Calculated properties

- monoclinic Sc2GeO5(10-1) slab [C2/c]: r2SCAN+rVV10 semilocal ionisation energy 7.97 eV, semilocal electron affinity 2.95 eV
- tetragonal Na2HgO2 [I4/mmm]: DFT-HSE06 calculated band gap 3.0 eV
- rhombohedral Zn15Ti16SnO48 [R3]: r2SCANh (remark: the magnetic order is undecided) largest atomic moment 0.62 μB, magnetisation 0.03 T
- Mg2RhSi2 [C2/m], neutral Mg vacancy: DFT-r2SCAN change of the net moment by a vacancy 0.00 μB
- LaOsGe3 [I4mm], (102) surface: DFT-r2SCAN surface energy 1.3 J/m²
- tetragonal Mo5Cr4 [I4/mmm]: DFT (LDA) bulk modulus 287 GPa
- hexagonal AcMg6Au4 [P-6m2]: DFT-r2SCAN calculated band gap 0.0 eV
- trigonal CeAl2Ge2 [P-3m1]: r2SCAN+rVV10 volume 22 Å³ per atom
- 6H-BaFeO3 [P63/mmc]: DFT-r2SCAN elongation of the equilibrium shape 1.07, flatness of the equilibrium shape 1, mean surface energy of the equilibrium shape 0.90 J/m², formation energy of a 5 nm particle -2.150 eV per atom, sphericity of the equilibrium shape 0.93
- orthorhombic KTiTaO5 [Pnma]: DFT-r2SCAN elongation of the equilibrium shape 1.14, flatness of the equilibrium shape 2.22, share of the equilibrium shape on its main form of face 52 %, mean surface energy of the equilibrium shape 0.57 J/m², formation energy of a 5 nm particle -2.982 eV per atom, sphericity of the equilibrium shape 0.79
- cubic Rb2AgErCl6(111) slab [Fm-3m]: r2SCAN+rVV10 (remark: may be polar) surface energy 0.5 J/m²
- HgAs2O6 [P-31m]: r2SCAN+rVV10 electrons' distance to the next band at their edge 3.97 eV, holes' least distance to the next band, among the states near their edge 0.00 eV, hole mass in the lightest direction 0.73 mₑ, hole mass in the heaviest direction 1.30 mₑ, distance from the holes' edge to the other spin's 0.00 eV, holes' distance to the next band at their edge 0.00 eV
- AlAsO3 [R-3], (0001) surface: r2SCAN+rVV10 semilocal ionisation energy 6.01 eV, semilocal electron affinity 1.79 eV
- monoclinic Er2OS2 [P21/c]: DFT-HSE06 (remark: 4f levels left out) calculated least direct gap 3.73 eV, calculated band gap with spin-orbit coupling 3.61 eV
- orthorhombic Li3OsO4 [Cmmm]: DFT-r2SCAN volume 9 Å³ per atom
- monoclinic Ag8In7WTe8Se8 [C2]: r2SCAN+rVV10 largest atomic moment 0.57 μB, magnetisation 0.00 T, size of the spin polarisation at Fermi level 0.00 %, lead of parallel spins over the best other order -5 meV per magnetic atom
- wurtzite ZnO [P63mc], interstitial Li: a hydrogen-like model (on r2SCAN's band mass) (remark: a hydrogen-like estimate) defect's donor level, below the conduction-band bottom 0.03 eV, defect's deepest level, from the nearer band edge 0.03 eV
- alpha-zirconium oxyphosphate: DFT-r2SCAN shear modulus 50 GPa, Young's modulus 125 GPa
- trigonal BiRu2O6(10-11) slab [P-31m]: DFT-r2SCAN surface energy 0.8 J/m²
- MgHg2Cd2Te5 [I-4m2]: r2SCANh magnetic moment 0.0 μB per atom
- CaRh3Ga2 [P6/mmm]: DFT-r2SCAN bulk modulus 141 GPa
- PrIr2Zn4 [P42/mnm], (110) surface: DFT-r2SCAN adsorption energy of whole H2 in r2SCAN -0.08 eV
- tetragonal silver gallium telluride [I-42d]: an optimally tuned hybrid with spin-orbit coupling calculated band gap 1.1 eV; vs observed: band gap 1.32 eV (chalcopyrite, 300 K)
- triclinic TlSeS2 [P1]: DFT-HSE06 calculated band gap 1.3 eV